Task: estimate the PBEsol on HSE06 geometries result for Mg on Al's site next to a vacancy of Al in wurtzite AlN in P63mc (charge -1, spin 3/2, about Cs symmetry, nucleus: Mg with 4 N at 2.00 to 2.03 Å, part of the defect, 2.02 Å from the atom with the most spin) (remark: the sign means little, as η is near 1).
Answer: quadrupole coupling eQVzz/h of ²⁵Mg -4.15 MHz

Q: What does HSE06 give for a substitutional nitrogen impurity at the oxygen site neighboring a substitutional gallium impurity at the hafnium site (N_{O}–Ga_{Hf}) in ordered Hf₀.₅Zr₀.₅O₂ in Pc (polar orthorhombic phase, Hf and Zr in alternate (001) planes, charge -1, spin 1/2, on the O site with 2 Hf and 1 Zr at a mean 2.11 Å, about C1 symmetry, nucleus: O with 2 Zr at 2.05 to 2.15 Å and 1 Hf at 2.13 Å, 2.86 Å from the atom with the most spin) (remark: this charge is never the stable one)?
A: The isotropic ¹⁷O hyperfine coupling a is -8.40 MHz, the axial ¹⁷O hyperfine coupling b (A∥ = a + 2b) is -3.60 MHz, the quadrupole coupling eQVzz/h of ¹⁷O is 1.84 MHz, the field-gradient asymmetry η is 0.80, the net spin on the atom (in its Voronoi cell) is 0.020 electrons and the net s spin on the atom (in its PAW sphere) is 0.001 electrons.

Q: What does r2SCAN+rVV10 give for a C atom (in a molecule with no bond to the surface; bonded to 3 H and Hf) of intact adsorbed Hf(MeCp)2Me(OMe) on hydroxylated alpha-phase Al₂O₃ (0001) with 15.3 × 10¹⁴ bridging OH groups per cm² (adsorption density 0.73 nm⁻²)?
A: The shortest bond length C-H is 1.09 Å, the longest bond length C-H is 1.10 Å, the bond length C-Hf is 2.25 Å and the height above the adsorbate-free surface's top heavy atom is 6.0 Å.

Task: estimate the PBEsol on HSE06 geometries result for a substitutional molybdenum impurity at the indium site neighboring a substitutional magnesium impurity at the indium site (Mo_{In}–Mg_{In}) in bixbyite diindium trioxide in Ia-3 (charge +1, spin 1/2, on the In site with 6 O at a mean 2.18 Å and the In site with 6 O at a mean 2.19 Å, about C1 symmetry, nucleus: In with 6 O at 2.12 to 2.27 Å, 3.4 Å from the atom with the most spin).
Answer: quadrupole coupling eQVzz/h of ¹¹⁵In 121 MHz and net spin on the atom (in its Voronoi cell) 0.013 electrons